Relaxed structures from a DFT study of interstitial Cu at the Ga core of the Frank partial of vacancy type in GaAs (F-43m)

They can include metastable forms and reference structures, such as a clean host or a free molecule. Learned potentials proposed many of the starting structures, and made any amorphous part.

The defect in the dipole's cell (As308CuGa308, charge +1), relaxed in r2SCAN:
617
Lattice="21.3215 -21.2769 -1.8854 20.0624 21.2769 1.9412 0 0 16.0337" pbc="T T T"
Ga 30.553 -3.947 -0.053
As 23.965 -11.878 0.049
Ga 26.283 -11.052 0.025
As 26.28 -8.593 0.029
Ga 28.526 -7.637 -0.009
As 33.057 -7.437 0.042
Ga 7.865 -6.638 0.044
As 28.487 -5.224 0.016
Ga 23.996 -4.54 0.037
As 7.916 -4.169 0.033
Ga 10.279 -3.615 -0.031
Ga 3.356 -2.955 0.031
As 24.103 -2.108 0.037
Ga 26.374 -1.243 0.002
As 3.499 -0.471 0.043
As 37.719 -0.347 0.049
As 19.109 -18.337 0.092
Ga 21.497 -17.578 0.094
As 21.582 -15.116 0.073
Ga 23.939 -14.341 0.06
Ga 16.944 -14.1 0.078
As 16.997 -11.635 0.071
Ga 19.343 -10.949 0.065
Ga 12.428 -10.399 0.078
As 19.374 -8.499 0.062
As 12.445 -7.945 0.09
Ga 21.695 -7.756 0.052
Ga 14.813 -7.386 0.06
Ga 35.271 -6.252 0.057
As 21.701 -5.31 0.051
As 14.847 -4.955 0.061
Ga 17.191 -4.324 0.067
As 35.281 -3.723 0.055
Ga 37.648 -2.842 0.057
As 17.249 -1.906 0.089
Ga 19.562 -1.169 0.068
Ga 12.704 -0.592 0.095
Ga 14.957 2.12 0.217
As 12.603 1.74 0.872
Ga 9.471 7.562 1.786
As 7.359 6.18 1.939
As 14.092 7.658 1.925
As 9.531 10.024 1.877
Ga 11.678 11.337 1.919
Ga 27.457 -14.299 2.035
As 27.465 -11.797 2.04
Ga 29.678 -10.647 2.015
As 29.724 -8.176 2.032
Ga 25.134 -7.795 2.04
Ga 31.832 -6.818 2.041
As 25.11 -5.349 2.042
Ga 27.353 -4.434 2.025
As 31.885 -4.227 2.04
As 4.506 -3.833 2.033
Ga 6.895 -3.165 2.034
Ga 34.084 -2.873 2.048
Cu 29.901 -2.609 2.034
As 27.61 -2.006 2.031
Ga 22.996 -1.246 2.048
As 7.174 -0.652 2.024
As 34.092 -0.282 2.041
Ga 4.815 0.317 2.022
Ga 31.887 0.962 2.031
As 22.993 1.18 2.045
Ga 25.302 1.946 2.033
As 4.97 2.818 2.011
As 32.152 3.457 2.023
Ga 7.377 3.603 2.018
Ga 34.537 4.031 2.025
As 25.304 4.354 2.023
As 18.538 4.527 2.044
Ga 27.646 4.927 2.021
Ga 20.826 5.307 2.026
As 34.647 6.518 2.013
As 27.725 7.36 2.006
As 20.845 7.745 1.993
Ga 30.102 7.867 2.008
Ga 23.159 8.483 1.997
Ga 16.337 8.587 1.963
As 30.123 10.324 2
As 23.187 10.926 1.983
As 16.306 11.03 1.95
Ga 25.526 11.607 1.989
Ga 18.612 11.869 1.965
As 25.562 14.054 1.979
As 18.636 14.325 1.956
Ga 20.977 15.107 1.967
As 21.046 17.566 1.959
As 22.681 -18.406 2.103
Ga 17.944 -17.483 2.095
As 25.116 -15.15 2.067
As 18.062 -15.007 2.082
Ga 20.423 -14.278 2.078
As 20.473 -11.816 2.068
As 13.545 -11.332 2.071
Ga 22.808 -11.055 2.057
Ga 15.897 -10.713 2.074
As 22.827 -8.599 2.054
As 15.92 -8.263 2.075
As 8.959 -7.564 2.055
Ga 18.267 -7.62 2.068
Ga 11.308 -6.96 2.064
As 18.293 -5.183 2.071
As 11.325 -4.476 2.07
Ga 20.604 -4.451 2.06
Ga 13.733 -4.111 2.067
As 20.691 -2.016 2.062
As 13.709 -1.716 2.075
Ga 16.086 -1.072 2.081
Ga 38.959 0.463 2.052
As 16.259 1.319 2.093
Ga 18.524 2.098 2.062
Ga 13.995 5.263 2.127
As 11.571 4.745 2.538
As 12.747 1.5 3.386
As 10.849 6.882 3.662
Ga 12.896 8.279 3.906
As 12.891 10.715 3.923
As 15.147 14.255 3.944
As 17.506 17.603 3.949
As 19.973 20.88 3.949
Ga 26.271 -11.052 4.048
As 12.448 -7.933 4.045
Ga 28.501 -7.602 4.044
As 33.063 -7.45 4.032
As 28.474 -5.199 4.043
As 35.282 -3.723 4.045
Ga 3.356 -2.958 4.029
As 3.504 -0.475 4.001
Ga 1.167 0.398 3.997
Ga 35.378 0.536 4.048
As 26.402 1.134 4.049
Ga 21.862 2.022 4.049
Ga 15.043 2.115 4.028
As 8.556 2.612 4.046
As 35.621 3.061 4.035
Ga 3.751 3.649 3.997
As 28.738 4.115 4.045
As 21.916 4.455 4.037
Ga 31.124 4.48 4.038
Ga 24.222 5.193 4.041
Ga 17.432 5.35 4.046
As 31.211 6.938 4.017
Ga 33.574 7.486 4.02
As 24.272 7.623 4.001
As 17.438 7.783 3.987
Ga 26.611 8.279 3.987
Ga 19.735 8.589 3.998
As 26.642 10.712 3.987
As 19.748 11.037 3.976
Ga 29.015 11.254 4
Ga 15.131 11.775 3.953
Ga 22.075 11.799 3.984
As 22.119 14.256 3.973
Ga 24.474 14.971 3.984
Ga 17.469 15.134 3.957
Ga 19.877 18.403 3.958
As 19.111 -18.339 4.103
Ga 21.498 -17.581 4.108
As 21.58 -15.119 4.086
Ga 23.936 -14.345 4.076
Ga 16.948 -14.099 4.084
As 23.957 -11.881 4.064
As 17 -11.635 4.076
Ga 19.346 -10.948 4.073
Ga 12.436 -10.386 4.06
As 26.271 -8.591 4.051
As 19.377 -8.498 4.07
Ga 21.698 -7.757 4.061
Ga 14.812 -7.366 4.085
Ga 7.858 -6.633 4.059
Ga 35.273 -6.253 4.053
As 21.704 -5.311 4.063
As 14.838 -4.929 4.094
Ga 23.999 -4.542 4.053
Ga 17.188 -4.321 4.077
As 7.901 -4.161 4.064
Ga 30.552 -3.943 4.127
Ga 37.647 -2.841 4.062
As 24.104 -2.11 4.056
As 17.249 -1.902 4.067
Ga 19.561 -1.163 4.056
Ga 26.376 -1.25 4.066
Ga 12.71 -0.785 4.135
As 37.718 -0.346 4.055
Ga 8.249 0.11 4.148
As 30.554 0.516 4.073
As 19.564 1.267 4.092
As 15.171 4.508 4.087
Ga 10.269 -3.639 4.177
Ga 11.028 3.09 4.251
Ga 29.654 -1.682 4.384
As 10.354 -1.221 4.816
Ga 28.605 1.831 4.811
Ga 9.559 7.317 5.787
As 9.598 9.871 5.832
As 7.347 6.142 5.901
As 13.994 7.527 5.938
Ga 11.678 11.314 5.919
Ga 27.493 -14.32 6.049
As 27.486 -11.812 6.038
Ga 29.714 -10.685 5.959
As 29.772 -8.204 6.011
As 4.47 -3.849 6.042
Ga 4.668 0.338 6.031
Ga 25.222 1.917 6.033
As 4.953 2.82 6
As 32.165 3.442 6.041
Ga 7.377 3.595 6.019
Ga 34.539 4.039 6.04
As 25.344 4.344 6.028
Ga 27.672 5.066 6.025
Ga 20.808 5.296 6.042
As 34.653 6.522 6.028
As 27.711 7.462 6.012
As 20.857 7.738 5.999
Ga 30.106 7.889 6.014
Ga 16.249 8.519 5.98
Ga 23.169 8.484 6.002
As 30.132 10.341 6.007
As 23.188 10.925 5.989
As 16.281 10.983 5.962
Ga 25.532 11.588 5.997
Ga 18.592 11.846 5.975
As 25.562 14.04 5.991
As 18.626 14.309 5.964
Ga 20.97 15.098 5.973
As 21.044 17.561 5.963
As 22.694 -18.405 6.115
Ga 17.943 -17.482 6.104
As 25.136 -15.151 6.076
As 18.062 -15.003 6.091
Ga 20.422 -14.274 6.087
As 20.475 -11.811 6.078
As 13.537 -11.307 6.079
Ga 22.809 -11.045 6.069
Ga 15.898 -10.723 6.08
As 22.834 -8.586 6.066
As 15.923 -8.279 6.077
Ga 25.14 -7.77 6.056
As 8.972 -7.569 6.061
Ga 18.266 -7.623 6.076
Ga 11.357 -7.088 6.077
Ga 31.892 -6.816 6.05
As 25.14 -5.317 6.056
As 18.288 -5.189 6.078
As 11.411 -4.66 6.084
Ga 20.599 -4.456 6.067
Ga 27.396 -4.399 6.06
As 31.937 -4.291 6.08
Ga 13.745 -4.007 6.101
Ga 6.837 -3.167 6.065
Ga 34.103 -2.919 6.057
As 20.661 -2.023 6.07
As 27.732 -1.964 6.067
As 13.858 -1.563 6.143
Ga 22.969 -1.255 6.053
Ga 16.207 -1.029 6.088
As 6.925 -0.637 6.084
As 34.138 -0.314 6.056
Ga 38.969 0.459 6.062
Ga 31.96 0.919 6.062
As 22.945 1.171 6.052
As 16.058 1.373 6.134
Ga 18.389 2.114 6.08
As 18.509 4.539 6.07
Ga 13.898 5.078 6.073
As 12.111 3.433 6.383
As 10.384 -1.185 7.342
Ga 28.621 1.84 7.283
As 10.707 6.858 7.843
Ga 12.827 8.204 7.932
As 12.87 10.671 7.93
As 15.137 14.25 7.948
Ga 26.286 -11.047 8.046
Ga 28.537 -7.628 8.03
As 28.519 -5.216 8.042
As 7.916 -4.169 8.049
Ga 10.279 -3.615 7.986
Ga 3.355 -2.955 8.047
Ga 8.335 0.205 7.964
Ga 1.166 0.4 8.036
As 30.542 0.51 8.046
As 26.403 1.178 8.038
As 8.587 2.819 8.046
As 35.625 3.056 8.042
Ga 3.772 3.65 8.006
As 28.74 4.134 8.014
As 21.922 4.455 8.041
Ga 31.127 4.502 8.026
Ga 24.224 5.197 8.013
As 31.212 6.954 8.021
Ga 33.573 7.507 8.026
As 24.269 7.626 8.013
As 17.446 7.784 7.982
Ga 26.609 8.278 8.033
Ga 19.741 8.586 7.992
As 26.638 10.71 8.013
As 19.748 11.034 7.981
Ga 29.009 11.253 8.01
Ga 15.108 11.761 7.955
Ga 22.073 11.794 7.99
As 22.11 14.248 7.981
Ga 24.46 14.959 7.988
Ga 17.462 15.132 7.962
As 17.505 17.604 7.956
Ga 19.882 18.405 7.965
As 19.999 20.882 7.958
As 19.112 -18.337 8.109
Ga 21.498 -17.577 8.111
As 21.584 -15.114 8.09
Ga 23.941 -14.339 8.077
Ga 16.949 -14.093 8.095
As 23.968 -11.875 8.067
As 17.002 -11.629 8.088
Ga 19.347 -10.944 8.082
Ga 12.43 -10.395 8.095
As 26.289 -8.587 8.05
As 19.378 -8.494 8.08
As 12.446 -7.942 8.107
Ga 21.698 -7.751 8.071
As 33.077 -7.465 8.057
Ga 14.813 -7.384 8.077
Ga 7.865 -6.638 8.061
Ga 35.277 -6.258 8.068
As 21.707 -5.305 8.071
As 14.847 -4.953 8.079
Ga 24.006 -4.543 8.062
Ga 17.191 -4.322 8.084
Ga 30.558 -3.888 8.056
As 35.287 -3.728 8.071
Ga 37.648 -2.844 8.074
As 24.108 -2.108 8.054
As 17.247 -1.904 8.107
Ga 29.564 -1.693 8.117
Ga 19.56 -1.167 8.086
Ga 26.356 -1.192 8.074
Ga 12.704 -0.592 8.112
As 3.5 -0.471 8.06
As 37.719 -0.349 8.068
Ga 35.376 0.528 8.068
As 19.568 1.263 8.054
Ga 21.863 2.022 8.055
As 15.113 4.524 8.116
Ga 17.387 5.353 8.079
Ga 14.956 2.12 8.233
Ga 10.733 4.347 8.162
As 12.602 1.739 8.89
Ga 9.473 7.558 9.803
As 14.091 7.659 9.937
As 9.534 10.018 9.894
Ga 11.685 11.321 9.932
Ga 29.686 -10.637 10.032
As 29.764 -8.171 10.048
Ga 27.409 -4.401 10.043
As 4.505 -3.834 10.05
As 27.732 -1.964 10.048
As 7.175 -0.653 10.041
Ga 4.816 0.317 10.039
Ga 31.887 1.014 10.048
Ga 25.287 1.97 10.05
As 4.97 2.818 10.028
As 32.164 3.492 10.039
Ga 7.377 3.602 10.035
Ga 34.549 4.045 10.041
As 25.301 4.373 10.04
Ga 27.647 4.936 10.038
Ga 20.824 5.308 10.043
As 7.36 6.179 9.956
As 34.654 6.529 10.03
As 27.725 7.367 10.022
As 20.844 7.747 10.01
Ga 30.102 7.878 10.025
Ga 23.159 8.483 10.014
Ga 16.336 8.587 9.979
As 30.123 10.331 10.017
As 23.187 10.926 10
As 16.305 11.03 9.965
Ga 25.526 11.607 10.006
Ga 18.612 11.869 9.98
As 25.562 14.054 9.995
As 18.635 14.325 9.971
Ga 20.977 15.106 9.983
As 21.045 17.566 9.976
As 22.683 -18.405 10.12
Ga 17.946 -17.482 10.111
As 25.118 -15.149 10.084
As 18.065 -15.005 10.098
Ga 20.426 -14.274 10.095
Ga 27.46 -14.296 10.052
As 20.479 -11.811 10.085
As 27.472 -11.793 10.057
As 13.548 -11.327 10.088
Ga 22.814 -11.045 10.074
Ga 15.9 -10.709 10.091
As 22.839 -8.586 10.071
As 15.922 -8.26 10.092
Ga 25.147 -7.773 10.057
As 8.958 -7.562 10.073
Ga 18.268 -7.617 10.085
Ga 11.308 -6.959 10.082
Ga 31.892 -6.793 10.057
As 25.151 -5.319 10.059
As 18.294 -5.181 10.088
As 11.324 -4.476 10.087
Ga 20.606 -4.449 10.077
As 31.9 -4.278 10.056
Ga 13.732 -4.11 10.084
Ga 6.895 -3.166 10.052
Ga 34.063 -2.919 10.064
As 20.692 -2.013 10.079
As 13.708 -1.716 10.092
Ga 22.997 -1.243 10.065
Ga 16.084 -1.071 10.098
As 34.073 -0.292 10.058
Ga 38.962 0.461 10.069
As 22.988 1.183 10.062
As 16.257 1.321 10.11
Ga 18.523 2.099 10.079
As 18.537 4.529 10.061
Ga 13.995 5.264 10.141
As 11.572 4.742 10.553
As 12.747 1.5 11.404
As 10.851 6.878 11.68
Ga 12.898 8.273 11.923
As 12.895 10.706 11.94
Ga 28.512 -7.596 12.04
Ga 3.356 -2.958 12.047
Ga 29.563 -1.691 11.98
Ga 26.36 -1.198 12.032
As 3.505 -0.475 12.018
Ga 1.168 0.399 12.013
Ga 35.375 0.53 12.049
Ga 15.042 2.117 12.046
As 35.625 3.059 12.047
Ga 3.752 3.65 12.014
Ga 31.126 4.5 12.049
As 31.212 6.953 12.033
Ga 33.578 7.492 12.037
As 24.271 7.627 12.02
As 17.437 7.785 12.004
Ga 26.611 8.281 12.006
Ga 19.733 8.59 12.015
As 26.641 10.714 12.005
As 19.746 11.038 11.993
Ga 29.015 11.256 12.019
Ga 15.131 11.773 11.969
Ga 22.074 11.799 12.001
As 15.149 14.253 11.961
As 22.118 14.255 11.99
Ga 24.472 14.97 12.001
Ga 17.469 15.132 11.974
As 17.507 17.601 11.966
Ga 19.877 18.402 11.975
As 19.975 20.879 11.966
As 19.111 -18.338 12.119
Ga 21.499 -17.58 12.124
As 21.582 -15.117 12.102
Ga 23.938 -14.343 12.092
Ga 16.949 -14.097 12.099
As 23.96 -11.878 12.08
As 17.002 -11.634 12.092
Ga 26.273 -11.047 12.061
Ga 19.347 -10.946 12.089
Ga 12.436 -10.386 12.078
As 26.28 -8.585 12.063
As 19.379 -8.496 12.086
As 12.447 -7.933 12.063
Ga 21.7 -7.753 12.076
As 33.083 -7.478 12.051
Ga 14.811 -7.365 12.102
Ga 7.857 -6.633 12.077
Ga 35.278 -6.26 12.075
As 21.71 -5.307 12.077
As 28.506 -5.194 12.051
As 14.838 -4.929 12.111
Ga 24.009 -4.545 12.062
Ga 17.187 -4.32 12.093
As 7.901 -4.161 12.081
Ga 30.556 -3.885 12.052
As 35.287 -3.729 12.063
Ga 37.647 -2.842 12.079
As 24.11 -2.11 12.072
As 17.247 -1.901 12.083
Ga 19.559 -1.161 12.073
As 37.718 -0.347 12.07
As 30.544 0.51 12.05
As 26.402 1.173 12.06
As 19.562 1.269 12.109
Ga 21.859 2.024 12.068
As 8.556 2.611 12.063
As 28.741 4.128 12.06
As 15.169 4.511 12.104
As 21.915 4.457 12.055
Ga 24.219 5.199 12.063
Ga 17.431 5.352 12.063
Ga 10.269 -3.64 12.194
Ga 12.71 -0.785 12.153
Ga 8.249 0.11 12.165
Ga 11.028 3.09 12.269
As 10.354 -1.221 12.833
Ga 28.621 1.838 12.808
Ga 9.56 7.315 13.804
As 9.599 9.866 13.848
As 7.348 6.141 13.918
Ga 11.685 11.299 13.94
Ga 29.714 -10.685 13.972
As 29.772 -8.204 14.015
Ga 31.892 -6.815 14.043
Ga 27.395 -4.4 14.048
As 31.936 -4.291 14.028
As 27.731 -1.965 14.043
Ga 4.668 0.338 14.048
Ga 31.961 0.919 14.036
As 4.954 2.82 14.017
As 32.165 3.442 14.038
Ga 7.377 3.595 14.035
Ga 34.54 4.039 14.048
As 25.344 4.344 14.047
Ga 27.672 5.067 14.044
As 34.653 6.523 14.043
As 13.993 7.529 13.96
As 27.711 7.462 14.03
As 20.856 7.738 14.016
Ga 30.106 7.889 14.035
Ga 16.248 8.52 13.999
Ga 23.168 8.484 14.022
As 30.132 10.341 14.026
As 23.187 10.925 14.008
As 16.28 10.984 13.981
Ga 25.531 11.588 14.015
Ga 18.59 11.847 13.994
As 25.561 14.041 14.008
As 18.624 14.31 13.983
Ga 20.969 15.098 13.991
As 21.044 17.56 13.981
As 22.693 -18.405 14.132
Ga 17.942 -17.481 14.119
As 25.136 -15.151 14.092
As 18.06 -15.004 14.107
Ga 20.421 -14.274 14.104
Ga 27.493 -14.32 14.064
As 20.475 -11.811 14.095
As 27.486 -11.812 14.052
As 13.535 -11.312 14.095
Ga 22.808 -11.045 14.084
Ga 15.896 -10.726 14.097
As 22.833 -8.586 14.08
As 15.922 -8.282 14.094
Ga 25.14 -7.77 14.065
As 8.972 -7.571 14.079
Ga 18.265 -7.625 14.092
Ga 11.357 -7.088 14.095
As 25.139 -5.317 14.069
As 18.288 -5.19 14.093
As 11.411 -4.661 14.101
Ga 20.599 -4.457 14.081
Ga 13.745 -4.007 14.118
As 4.47 -3.849 14.06
Ga 6.837 -3.166 14.082
Ga 34.102 -2.92 14.07
As 20.661 -2.023 14.083
Ga 22.969 -1.255 14.074
Ga 16.207 -1.029 14.105
As 6.925 -0.637 14.102
As 34.138 -0.314 14.061
Ga 38.969 0.459 14.075
As 22.945 1.17 14.068
Ga 25.222 1.917 14.063
Ga 18.389 2.114 14.098
As 18.508 4.54 14.087
Ga 13.897 5.079 14.092
Ga 20.808 5.297 14.06
As 13.858 -1.564 14.16
As 16.058 1.374 14.151
As 12.11 3.434 14.401
Ga 28.605 1.834 15.28
As 10.384 -1.186 15.36
Ga 29.659 -1.684 15.717
As 10.707 6.86 15.862
Ga 8.335 0.206 15.981
As 30.553 0.518 16.023
As 26.403 1.14 16.049
Ga 3.771 3.65 16.022
As 28.737 4.122 16.029
Ga 31.125 4.481 16.038
Ga 24.227 5.192 16.035
As 31.211 6.939 16.037
Ga 33.571 7.5 16.042
As 24.27 7.622 16.032
As 17.446 7.784 15.999
Ga 12.827 8.205 15.957
Ga 19.741 8.587 16.01
As 12.869 10.671 15.958
As 26.638 10.708 16.03
As 19.748 11.034 15.998
Ga 29.009 11.251 16.028
Ga 15.107 11.761 15.976
Ga 22.073 11.795 16.008
As 15.136 14.25 15.973
As 22.11 14.249 15.998
Ga 24.46 14.96 16.005
Ga 17.462 15.132 15.983
As 17.505 17.604 15.974
Ga 19.881 18.406 15.983
As 19.999 20.883 15.974
Ga 1.165 0.4 16.053
Ga 35.379 0.535 16.068
As 19.57 1.262 16.071
Ga 21.866 2.02 16.074
As 8.587 2.819 16.064
As 35.622 3.058 16.055
As 15.112 4.524 16.134
As 21.924 4.453 16.058
Ga 17.387 5.353 16.097
Ga 26.609 8.276 16.052
Ga 10.731 4.35 16.18
